Simulation summary

- TbSBr (space group Pmmn, no. 59): r2SCAN+D3(BJ) (remark: not the ground state) volume 29.3 Å³ per atom
- La$_{2}$CuAg intermetallic (space group R3m, no. 160): DFT-PBEsol elastic constant C44 11.11 GPa
- C40 TaGe$_{2}$, +2.25% shear deformation between [0001] and [1-100]: HSEsol density of states within about 0.2 eV of the Fermi level 0.305 states/eV per atom, energy relative to the unstrained cell 3.022 meV/atom, shear stress 2.750 GPa
- lead cadmium tin sulfide Pb$_{3}$CdSnS$_{5}$ (space group R3m, no. 160), under uniaxial strain of +1% in the [0001] direction, other dimensions fixed: DFT-HSE06 mean distance to the nearest neighbour 2.896 Å, shortest distance from Sn to its first shell of neighbours 2.901 Å, longest distance from Sn to its first shell of neighbours 2.926 Å
- titanium molybdenum germanide TiMoGe$_{4}$ (space group Cmmm, no. 65): DFT-PBEsol resistivity at 300 K 17.8 μΩ cm
- MgSiS$_{3}$ (space group R-3, no. 148): r2SCAN+D3(BJ)-ATM mean electron effective mass 0.51 electron masses
- beryllium zinc selenide Be$_{3}$Zn$_{2}$Se$_{5}$ (space group R3m, no. 160): DFT-PBEsol (remark: without LO-TO splitting) highest zone-center phonon frequency 554 cm⁻¹
- Au₂MgSiTe₄ (space group I-42m): DFT-HSE06 formation energy -0.30 eV per atom
- RuIrCu intermetallic (space group P4/nmm, no. 129): DFT-PBEsol (remark: without LO-TO splitting) highest zone-center phonon frequency 250 cm⁻¹
- tungsten chloride WCl$_{6}$ (space group R-3, no. 148), at p = 2 GPa: HSE06+D3 lowest optical phonon at the zone centre (negative if imaginary) 81.74 cm⁻¹
- barium strontium calcium sulfide Ba$_{2}$SrCaS$_{4}$ (space group P2/m, no. 10): DFT-r2SCAN mean distance from the S site to its 6 nearest neighbours 3.079 Å
- Ga3AlPSb3 (space group Cm), -1% biaxial strain in the (010) plane: DFT-r2SCAN (remark: without LO-TO splitting) highest zone-center phonon frequency 400 cm⁻¹
- ZrRh$_{2}$Ga intermetallic (space group I4/mmm, no. 139): LAK volume 16.3 Å³ per atom
- aluminum gallium telluride AlGaTe$_{3}$ (space group Cc, no. 9), -1% isotropic strain within the (100) plane: DFT-HSE06 calculated band gap 1.21 eV
- half-Heusler PdGdSb: r2SCAN+SOC net magnetic moment 2.33 μB per atom
- barium tantalum oxide BaTa$_{2}$O$_{6}$ (space group C2/m, no. 12): TASK mean electron effective mass 1.11 electron masses